Calculated properties

When Pd1 Sb2 Tb1 [P4/nmm, no. 129] is calculated with r2SCAN, the unscreened plasma energy of free electrons is 4.61 eV, the least unscreened plasma energy over polarisations is 2.94 eV, the plasmonic quality −ε1/ε2 at 633 nm is 0.60, the sunlight absorbed by an opaque piece is 37 %, the daylight through a 10 nm film is 42 % and the mean interband ε2 from 800 to 2500 nm is 39.